At the r2SCAN level, Zr4SnB2N2 in P63mc shows a net magnetic moment μ of 0.00 Bohr magnetons per atom.
At the r2SCAN level, Ca6Lu4CoNi15GaSi3 in P-1 (remark: the magnetic order is undecided) shows a maximum atomic magnetic moment μ_max of 1.11 Bohr magnetons, a net magnetization of 0.02 T, an unsigned degree of spin polarisation at EF of 3 % and a ferromagnetic stabilization energy relative to the lowest competing magnetic order of 1 meV per magnetic atom.
According to HSE06, TiB2O5 in Pbcn has a calculated energy band gap of 4.98 eV.
According to r2SCAN, Zr3Si in P42/n has an average energy of a set of vacancies of 2.59 eV.
According to HSE06+D3, BS in R3m has a calculated smallest valence-to-conduction band separation at the same k-point of 4.16 eV, a volumetric mass density of 2.71 g/cm^3 and a decomposition energy (negative if stable) of 7 meV/atom.
At the r²SCAN+rVV10 level, LaGa3Te6 in C2/c shows a net magnetic moment μ of 0.00 Bohr magnetons per atom.
At the r2SCAN level, MgGe3O7 (-124) in P-1 shows a surface energy per unit area of 1.09 J/m².
At the r2SCAN level, Mg4As2Te in I-4m2 shows an average volume per atom of 26.6 Å3/atom.
At the r2SCAN level, ZnSn3O7 in Cc shows a ΔHf of -1.77 eV/atom.
According to r²SCAN+rVV10, Hf8ON2 in C2/m has a volumetric mass density of 13.40 g/cm^3, a decomposition energy (negative if stable) of 26 meV/atom, an atomisation energy per atom of 7.30 eV/atom and a Fermi-level density of states of 0.42 per eV per atom.
At the HSE06 level, CuSi2P3 in Imm2 shows a calculated energy band gap of 0.27 eV.
At the r²SCAN, against HSE06's band edges level, Ca on Tm's site in Tm3YS6 in R3 (remark: 4f levels left out) shows a donor level below the CBM of 3.00 eV, an acceptor transition level of the dopant relative to the valence-band maximum of 0.47 eV and a distance of the deepest charge transition level from the closer band edge of 0.47 eV.
At the r2SCAN level, Ta2CSe in P3m1 shows an average volume per atom of 16.2 Å3/atom.
At the r2SCAN level, Ag3Ni2O6 in P63/mcm shows an average volume per atom of 11.6 Å3/atom.
At the r2SCAN level, MgSiF6 in Fm-3m shows a shear elastic modulus of 53 GPa and a Young's modulus (Y) of 134 GPa.
At the HSE06 level, Sc3InO6 in Ia-3 shows a net magnetic moment μ of 0.00 Bohr magnetons per atom.